DFT results

Q: What does r²SCAN give for a neutral V_Sn center (site 3 of 4) in monoclinic Cu2Sn7Sr3 [P2/m] (24-atom cell)?
A: The mean density of states in a window of roughly ±0.4 eV centred on EF is 0.370 states/eV per atom.